Computed values

Crystal, Space group, System, Method, Remark, Harmonic frequency ω [cm-1]
(101) surface of α-cristobalite SiO2 with 4.9 Q³ silanols/nm², -, "band of the antisymmetric Ru-C stretch of C bonded to O and Ru (one mode per cell) at the reacting site before the step O-Ru(C5H5)(CO)2* + H2O → O-Ru(OH)(CO)2* + CpH (earlier: RuCpEt(CO)2 binds at O-H and loses Et as C2H6), simulation cell of 1.6 nm²", DFT (PBEsol), such values missed their lab check in r2SCAN+rVV10, 508
HfO2, Pca21, "Hf-site Ti adjacent to O-site C (Ti_{Hf}–C_{O}), charge +2, at a 3-fold site of O, C1 symmetry, local vibrational mode: the only one", RPBE at r2SCAN's lattice, "its lab check passed, but had no case like this", 940